HSE gives wurtzite AlN with 45.8% Sc on the cation sublattice (stress-free, one quasi-random Al26Sc22N48 cell) (remark: the same calculation in r2SCAN+rVV10 missed its lab check) an ordinary component of the high-frequency dielectric tensor, E ⊥ c of 4.95 and an electronic contribution-only relative permittivity ε∞,33, 3 ∥ c of 5.22.